Simulation summary

| Compound | Space group | Functional | Result |
|---|---|---|---|
| AlMn4Na5O10 | C2/m | r²SCAN+U+rVV10 | density 4.11 g/cm³ |
| Cs2AlHF4 | P4/mmm | DFT (r2SCAN) | density 3.71 g/cm³; energy above competing phases 34 meV/atom; cohesive energy 4.20 eV/atom |